| Compound | Space group | Case | Method | Remark | net magnetic moment μ [μB per atom] |
|---|---|---|---|---|---|
| Ba2Cu2CoO2S2 | No. 139 | - | hybrid DFT (HSE06) | - | 0.33 |
| LiCeCu2P2 | No. 164 | (11-20)-oriented surface, 4.0 Å film | DFT (r2SCAN) | - | 0.17 |
| Co4NiAl3 | No. 65 | - | DFT (r2SCAN) | - | 0.37 |
| CrCo3 | - | (0001) film, about 8 Å thick | mBEEF | doubtful | 0.92 |